rhombohedral BaRhCu2 (space group R-3m) by PET-OMAD-S (machine-learned potential) => lowest ω_opt(Γ) (< 0 if imaginary) 51.41 1/cm
monoclinic MgGeO3 (space group P2_1/m) by MACE-MPA-0+D3(BJ) (machine-learned potential) => lowest ω_opt(Γ) (< 0 if imaginary) 85.29 1/cm